Simulation summary

[r²SCAN+rVV10] wurtzite GaN alloyed with Ca and Zr at 16.7% and 16.7% of the cation sites, respectively, (0001) film, 0% epitaxial strain, one Ga32Ca8Zr8N48 SQS supercell, single-domain state (remark: not checked against measurements): piezoelectric tensor component e33 = 1.50 C/m², piezoelectric tensor component e31 = -0.61 C/m², piezoelectric tensor component e15 = -0.31 C/m², e31,f = -1.40 C/m²
[r2SCAN meta-GGA] amorphous indium gallium zinc oxide with an atomic ratio of In:Ga:Zn = 4:1:1, O atom (bonded to 4 In; 3.60 Å from the defect) at an O vacancy (charge 0; the missing O was bonded to 4 In; nearest metals In at 1.9 Å, In at 2.2 Å, In at 2.3 Å, In at 2.7 Å and In at 3.9 Å) (remark: not checked against measurements; a learned potential made the glass; with the core hole its sign may differ): initial-state oxygen 1s core-electron binding energy minus its mean value in the film without defects = -0.20 eV, O 1s binding energy shift in the initial-state approximation, relative to the same atom without the defect = -0.07 eV
[r2SCAN meta-GGA] amorphous indium gallium zinc oxide with an atomic ratio of In:Ga:Zn = 1:1:4, In atom (bonded to 5 O; 3.91 Å from the defect) at interstitial H (charge +1; as a hydroxyl; nearest metals Zn at 2.4 Å, Zn at 2.4 Å, Zn at 2.4 Å, Zn at 2.6 Å and In at 2.7 Å) (remark: not checked against measurements; a learned potential made the glass; includes a lasting rearrangement of the glass; without the cell's charged background, about 0.2 eV higher per unit of positive charge; with the core hole its sign may differ): initial-state indium 1s core-electron binding energy minus its mean value in the film without defects = -0.18 eV, In 1s binding energy shift in the initial-state approximation, relative to the same atom without the defect = 0.12 eV
[DFT (PBEsol)] Ru(0001) covered by a quarter monolayer of hcp-hollow O in a (2×2) structure, band of the symmetric Ti-N stretch of N bonded to two C and Ti (one mode per cell) at the reacting site after the step Ti(NMe2)4 → Ti(NMe2)3* + NMe2*, 1.0 nm² surface cell (remark: such values missed their lab check in r2SCAN+rVV10; the product may have lower forms): band position (harmonic approximation) = 534 cm^-1
[harmonic transition-state theory on RPBE//rev-vdW-DF2] loss of one H atom from adsorbed Ni(CH2CHCH2)2 to the surface, forming Ni(CH2CHCH2)(CH2CHCH)* and H*, on Al-terminated Ni2Al3(10-11): log10(k1/s⁻¹), forward step, T = 200 °C = 4.5, log10(k1/s⁻¹), forward step, T = 300 °C = 6.0, log10(k1/s⁻¹), forward step, T = 400 °C = 7.0, lg(k_rev/s⁻¹) at 300 °C, site-normalised, unit coverages = 0.1, log10 of the reactive sticking coefficient at 300 °C = 0.0
[RPBE + harmonic transition-state theory on rescaled rev-vdW-DF2 geometries and vibrations] outward migration of hydrogen at Mo(100), 1.3 at./nm² of H, subsurface-to-surface migration between the most stable sites, starting depth up to 2.15 Å, not corrected for tunneling (remark: the same calculation in rev-vdW-DF2 missed its lab check; rough, as the saddle is mainly a motion of other atoms): log₁₀ rate constant (s⁻¹) at 200 °C = 12.6, log₁₀ rate constant (s⁻¹) at 300 °C = 12.7, log₁₀ rate constant (s⁻¹) at 400 °C = 12.8
[r²SCAN + one-dimensional multiphonon theory with HSE06 coupling] wurtzite GaN, missing Ga atom next to a S substitutional on N, M_tot = 1 μ_B at q = -1, M_tot = 0 μ_B at q = -2 (remark: from an extrapolated curve; other routes probably dominate; such values missed their lab check badly, and real capture can be far faster): hole capture cross-section σp at 300 K via direct multiphonon emission, defect charge q = -2 before capture = 1.7e-19 cm²
[r²SCAN+rVV10//rev-vdW-DF2] N2O adsorbate on Ir(111) precovered with acetylacetonate (acac) at an areal density of 3.1 nm⁻², 1.61 nm² cell, acac: acetylacetonate (remark: the layer has a lower arrangement that the search missed; the search may have missed a lower arrangement of the layer; a rough estimate, and no saddle): penetration barrier through the adlayer, relative to the gas-phase molecule = 0.17 eV
[ωB97M-V/SMD//B3LYP-D4 with 12 explicit outer waters] aqueous [Au(NO3)2]⁻ ion, linear, singlet, ligand bound by 2 O; ligand, in any protonation state: nitrate: combined IAO charge of all outer-sphere H2O molecules = -0.18 e
[r²SCAN+rVV10] zinc blende AlN with Be on 25% of the cation sites and Ge on 25% of the cation sites, stress-free, one quasi-random Al24Be12Ge12N48 cell (remark: the same calculation in HSE06 missed its lab check): computed E_gap (counting any defect levels) = 3.06 eV
[ωB97X-D3(BJ)] gaseous Mo(NCMe)2⁻, quartet, anion of: bis(acetonitrile)molybdenum: Hirshfeld charge on Mo = 0.30 e, Hirshfeld charge on each acetonitrile ligand = -0.65 e, unpaired spin population on molybdenum from Hirshfeld analysis = 2.79, Hirshfeld spin population on each acetonitrile ligand = 0.11
[r²SCAN with HSE06 band edges] FeSi-type RuSi (space group P213), interstitial Ag (remark: a lower state may be missing; a further charge may be stable; this method missed its lab check): minimum stable charge state = -1 e
[r²SCAN+rVV10] α-cristobalite SiO2(101) with 4.9 single silanols per nm², band of the O-H stretch of hydrogen-bonded OH bonded to Si (one mode per cell) at the reacting site after the step O-Mo(NMe2)3* → O-MoH(NMe2)2* + MeN=CH2 (earlier: Mo(NMe2)4 binds at O-H and loses NMe2 as HNMe2), 1.6 nm² cell (remark: the product may have lower forms): mean length of the bonds involved in the stretch = 0.978 angstrom, longitudinal Cartesian force constant between the bonded atoms = 41.2 eV/Å², hydrogen-bond length from H to H = 1.59 Å
[PBEsol on rescaled r²SCAN geometries] Ti2AlC (space group P63/mmc), N migration by the interstitial mechanism (remark: not checked against measurements; reaching this path from the most stable site may cost more): classical (001) in-plane migration barrier (no ZPE) = 1.28 eV, Em in the (001) plane (incl. r2SCAN ZPE) = 1.26 eV
[r2SCAN meta-GGA] amorphous indium gallium zinc oxide with an atomic ratio of In:Ga:Zn = 2:1:3, O atom (bonded to 1 In and 4 Zn; 3.39 Å from the defect) at interstitial H (charge -1; as a hydroxyl; nearest metals Zn at 2.3 Å, Zn at 2.3 Å, Zn at 2.5 Å, Zn at 2.6 Å and Zn at 2.8 Å) (remark: not checked against measurements; a learned potential made the glass; metals trap two of the electrons, and in HSE06 such forms are almost never as stable as charge +1; includes a lasting rearrangement of the glass; without the cell's charged background, about 0.2 eV higher per unit of positive charge; with the core hole its sign may differ): initial-state oxygen 1s core-electron binding energy minus its mean value in the film without defects = 0.44 eV, O 1s binding energy shift in the initial-state approximation, relative to the same atom without the defect = -0.33 eV
[ωB97X-D3(BJ) (ωB97X-V for some structures)] encounter complex of Ru(C6H6) and SiHCl3 en route to the oxidative-addition product RuH(SiCl3)(C6H6) in the gas phase, total spin 1: entropy difference ΔS vs. free reactants (298 K, 1 bar) = -134.8 J/(mol K)
[LAK on r²SCAN geometries] amorphous In-Zn oxide (In:Zn = 1:2), Zn atom (bonded to 4 O; 3.33 Å from the defect) at an O vacancy (charge +2; the missing O was bonded to 2 In and 2 Zn; nearest metals In at 2.4 Å, In at 2.4 Å, Zn at 2.5 Å, Zn at 2.5 Å and Zn at 2.8 Å) (remark: such values missed their lab check; a learned potential made the glass; includes a lasting rearrangement of the glass): zinc-67 quadrupolar coupling C_Q = 16.1 MHz
[PBEsol at r²SCAN's lattice] cubic InP (space group F-43m), missing P atom next to a Be substitutional on In, charge +2, C3v symmetry, local vibrational mode: the highest of 4 found about its light atoms, 2-fold degenerate (remark: the defect has a further local mode, which wasn't calculated; further local modes may be missing): harmonic mode frequency ω (64-site supercell, Brillouin zone sampled at one point) = 567 cm^-1
[binary-encounter-Bethe (BEB) theory on G0W0 levels//ωB97X-D3(BJ)] gaseous Zr(NH2)2(NMe2), name: diamido(dimethylamido)zirconium (remark: not checked against measurements): electron-impact ionisation rate coefficient for Maxwellian electrons at kT = 2 eV = 2.3e-15 m³/s, electron-impact ionisation rate coefficient for Maxwellian electrons at kT = 3 eV = 1e-14 m³/s, electron-impact ionisation rate coefficient for Maxwellian electrons at kT = 5 eV = 4.3e-14 m³/s, electron-impact ionisation rate coefficient for Maxwellian electrons at kT = 10 eV = 1.7e-13 m³/s
[PBEsol on rescaled r²SCAN geometries] tetragonal Pt2Si (space group I4/mmm), mode I cleavage on (110), complementary Pt- and Si-terminated surfaces, initial interplanar distance 1.39 Å at the cleavage plane (remark: not checked against measurements): relaxed cleavage energy (sum over both faces, 1×1 cell) = 4.39 J m⁻², unrelaxed work of separation (both surfaces combined) = 4.59 J m⁻², maximum traction under rigid separation (estimated at the r2SCAN peak-traction opening) = 31.7 GPa
[r²SCAN with HSE06 band edges] luzonite Ga3AlAs4 (space group P-43m), Pb substitutional on Ga, alloy with an ordered atomic arrangement (remark: this method missed its lab check on levels): zero-phonon line (ZPL) for hole capture at q = 0 = 1.23 eV, relaxation energy E_rel (hole capture, initial charge 0) = 0.14 eV, average phonon energy for hole capture in charge state 0 = 26 meV, lower bound on the electron–phonon coupling strength (Huang–Rhys S) for hole capture at defect charge 0 = 5.3, ΔEb (classical, nonradiative hole capture, q = 0) = 2.13 eV, photoluminescence linewidth at 300 K for recombination of a valence-band hole with the defect in charge state 0 = 0.21 eV
[RPBE//rev-vdW-DF2] CCCHC(O)CO_ads on rhodium (100) (remark: the same calculation in rev-vdW-DF2 missed its lab check): E_f [CH4(g)/H2O(g)/H2(g) reference] = 8.49 eV
[LAK on r²SCAN geometries] amorphous indium-gallium oxide (1:1 In:Ga), In atom (bonded to 5 O at 2.05 to 2.56 Å), undefected host, quenched structure no. 5 (remark: such values missed their lab check, which had only other elements; a learned potential made the glass): C_Q(¹¹⁵In) = -198 MHz
[r2SCAN meta-GGA] p(2×2)-reconstructed clean Si(100) with buckled dimers, one impact of a neutral 25 eV Ar atom, θi = 0° from the normal, aim point 0.1 Å off the topmost Si, impact parameter b = 0.10 Å (top Si) and 1.82 Å (Si, 1.4 Å deep), T_slab = 0 K (remark: not checked against measurements; not converged with the k-mesh; one trajectory, not a mean): energy of the relaxed post-impact slab and all outgoing species at rest, relative to the initial slab plus the isolated projectile = 4.21 eV
[r²SCAN ΔSCF on r²SCAN+rVV10 geometries] bare Pd(111) slab, O atom (bonded to H and C; donating an H bond to O) of intact adsorbed acetylacetone (enol), adsorbed at a surface density of 0.95 × 10¹⁴ per cm² (remark: not checked against measurements): core-level O 1s binding-energy shift (relative to O bonded to H and C in gaseous Hacac, after adding the adsorbate-free surface's work function) = -1.24 eV, initial-state part of the O 1s shift (relative to O bonded to H and C in gaseous Hacac, after adding the adsorbate-free surface's work function) = 1.39 eV, final-state (screening) part of the O 1s shift (relative to O bonded to H and C in gaseous Hacac, after adding the adsorbate-free surface's work function) = -2.63 eV
[r2SCAN meta-GGA] cubic RuTi (space group Pm-3m), vacancy-mediated migration of Ta, starting from Ta_Ru + V_Ru, lowest-energy pair with Ta moved to the Ti site: net Bader charge of the Ta atom in the transition state = -0.48 e, local magnetic moment on Ta in the transition state = 0 μB, relaxation volume ΔV_rel at the transition state = 6.4 Å^3, shortest Ta–Ti separation in the transition-state geometry = 2.67 angstrom, shortest Ta–Ru separation in the transition-state geometry = 3.02 angstrom
[a collision-limit estimate on PBE0-D3(BJ)] gas-phase reaction InMe2(SiH3) → InMe2 + SiH3 (remark: not checked against measurements): log10 of the upper-bound first-order rate constant (s⁻¹) in the high-pressure limit at 200 °C = -10.1, log10 of the upper-bound first-order rate constant (s⁻¹) in the high-pressure limit at 300 °C = -5.2, log10 of the upper-bound first-order rate constant (s⁻¹) in the high-pressure limit at 400 °C = -1.8
[DFT-LDA] Ga2O3 monolayer in the α-In2Se3 structural family, in a form that is polar, but stacked as AbBaC, on the polar form's lattice (remark: not checked against measurements): energy measured from that of the polar configuration = 3.71 meV per 5-atom cell
[PBE0-D3(BJ)//ωB97X-D3(BJ)] reactant-side complex (gas-phase protolysis, NbCl5 + CH3SH → Nb(CH3S)Cl4 + HCl), 2S+1 = 1 (remark: not checked against measurements): enthalpy at 298 K with respect to the infinitely separated reactants = -69.5 kJ/mol
[r²SCAN on HSE06 geometries] monoclinic HfO2, Nb substitutional on Hf next to a Ba substitutional on Hf, spin-1/2 center with charge -2 and roughly C1 symmetry: N↑ − N↓ summed over all Ba atoms = 0.00 electrons, N↑ − N↓ summed over all Hf atoms = 0.06 electrons, N↑ − N↓ summed over all Nb atoms = 0.73 electrons, N↑ − N↓ summed over all O atoms = 0.21 electrons
[r²SCAN with semicore states] amorphous indium gallium zinc oxide with an atomic ratio of In:Ga:Zn = 1:2:1, O atom (bonded to 1 In, 1 Ga and 2 Zn at 1.97 to 2.22 Å), undefected host, quenched structure no. 8 (remark: such values missed their lab check; a learned potential made the glass): electric quadrupole coupling constant C_Q of the O-17 nucleus = 2.45 MHz
[harmonic transition-state theory on r²SCAN+rVV10//rev-vdW-DF2] reaction NiCp(NO)* → Ni(NO)* + (Cp)* on Ni/Si-terminated NiSi(111) precovered with 5.2 CH3 per nm², supercell area of 1.16 nm² (remark: the same calculation in rev-vdW-DF2 missed its lab check on clean surfaces' barriers; the layer rearranges into a higher form than its reference, and a lower one may exist; a lower path may have been missed; may be too fast, as any rise to the separated fragments isn't counted): log10 of the reactive uptake coefficient at 300 °C, excluding site blocking by the layer = -12.8